DFT results

1. Ba2NiUO6 [Fm-3m], transition: Curie: r2SCAN+U fit to orders Curie-Weiss temperature by the fit to orders 29 K
2. FeCrF7 [Imma, orthorhombic], transition: Néel: r2SCAN+U fit to orders Curie-Weiss temperature by the fit to orders -181 K, magnon bandwidth by the fit to orders 19 meV, magnon speed by the fit to orders 7.1 km/s
3. Mn2F5 [P-1, triclinic]: r2SCAN+U fit to orders Curie-Weiss temperature by the fit to orders 232 K, mean-field Néel temperature by the fit to orders 312 K; vs experimental value: Mn2F5 (phase not stated): Curie-Weiss temperature -45 K (magnetic susceptibility)
4. Fe2O3 [P42/m], transition: Néel: r2SCAN+U fit to orders Curie-Weiss temperature by the fit to orders -1521 K, magnon bandwidth by the fit to orders 122 meV, magnon speed by the fit to orders 37.5 km/s; vs experimental value: Fe2O3 (hematite, R-3c): Curie-Weiss temperature -2000 K
5. MnCrO4 [Cmmm, orthorhombic], transition: Curie: r2SCAN+U fit to orders Curie-Weiss temperature by the fit to orders 143 K
6. MgV2Te2Se [Ama2, orthorhombic], transition: Néel: r2SCAN+rVV10 fit to orders Curie-Weiss temperature by the fit to orders -583 K, magnon bandwidth by the fit to orders 115 meV, magnon speed by the fit to orders 44.4 km/s
7. LiMn2AgAs2 [P4_222, tetragonal], transition: Néel: r2SCAN fit to orders Curie-Weiss temperature by the fit to orders -1688 K, magnon bandwidth by the fit to orders 125 meV, magnon speed by the fit to orders 28.8 km/s
8. MnO [P6_3/mmc, hexagonal], transition: Néel: r2SCAN+U fit to orders Curie-Weiss temperature by the fit to orders -572 K, magnon bandwidth by the fit to orders 38 meV; vs experimental value: MnO (fcc, Fm-3m): Curie-Weiss temperature -610 K
9. MnBr3 [R3, rhombohedral], transition: Curie: r2SCAN+rVV10 fit to orders Curie-Weiss temperature by the fit to orders 125 K, magnon bandwidth by the fit to orders 33 meV, spin-wave stiffness by the fit to orders 76 meV Å²
10. K8Ni2Mo3O16 [P1, triclinic], transition: Curie: r2SCAN+U fit to orders Curie-Weiss temperature by the fit to orders 11 K
11. NaFePdF6 [P312, trigonal], transition: Néel: r2SCAN+U fit to orders Curie-Weiss temperature by the fit to orders 11 K, magnon bandwidth by the fit to orders 8 meV, magnon speed by the fit to orders 0.3 km/s
12. Mn4B6O13 [I-43m], transition: Néel: r2SCAN+U fit to orders Curie-Weiss temperature by the fit to orders -271 K
13. MnOF [P4_12_12, tetragonal], transition: Curie: r2SCAN+U fit to orders Curie-Weiss temperature by the fit to orders 182 K, magnon bandwidth by the fit to orders 36 meV, spin-wave stiffness by the fit to orders 43 meV Å²
14. KFeCl4 [I-4], transition: Curie: r2SCAN+U fit to orders Curie-Weiss temperature by the fit to orders 2 K, magnon bandwidth by the fit to orders 0.000 meV, spin-wave stiffness by the fit to orders 1 meV Å²
15. KPdCrF6 [F-43m], transition: Curie: r2SCAN+U fit to orders Curie-Weiss temperature by the fit to orders 215 K, magnon bandwidth by the fit to orders 117 meV, spin-wave stiffness by the fit to orders 91 meV Å²
16. CdGaCrF5 [Pmmm, orthorhombic], transition: Néel: r2SCAN+U fit to orders Curie-Weiss temperature by the fit to orders -131 K, magnon bandwidth by the fit to orders 14 meV, magnon speed by the fit to orders 8.7 km/s
17. ZnMn2O4 [I41/amd], transition: Néel: r2SCAN+U fit to orders Curie-Weiss temperature by the fit to orders -186 K; vs experimental value: Curie-Weiss temperature -537 K (spinel)
18. CrF2 [I4/mcm, tetragonal], transition: Néel: r2SCAN+U fit to orders Curie-Weiss temperature by the fit to orders -854 K, magnon bandwidth by the fit to orders 93 meV, magnon speed by the fit to orders 39.7 km/s
19. K2Mn5O10 [C2/m, monoclinic], transition: Curie: r2SCAN+U fit to orders Curie-Weiss temperature by the fit to orders 124 K
20. GaCrTe3 [R3m, rhombohedral], transition: Néel: r2SCAN+rVV10 fit to orders Curie-Weiss temperature by the fit to orders 391 K, magnon bandwidth by the fit to orders 102 meV
21. BiCoF6 [P-1, triclinic], transition: Néel: r2SCAN+U fit to orders Curie-Weiss temperature by the fit to orders -44 K
22. RbCoO2 [I-42d, tetragonal], transition: Néel: r2SCAN+U fit to orders Curie-Weiss temperature by the fit to orders -1448 K, magnon bandwidth by the fit to orders 150 meV, magnon speed by the fit to orders 47.3 km/s
23. KFeO2 [P3_121, trigonal], transition: Néel: r2SCAN+U fit to orders Curie-Weiss temperature by the fit to orders -1443 K, magnon bandwidth by the fit to orders 139 meV, magnon speed by the fit to orders 46.0 km/s
24. CoMn2WO6 [R3, rhombohedral], transition: Néel: r2SCAN+U fit to orders Curie-Weiss temperature by the fit to orders -151 K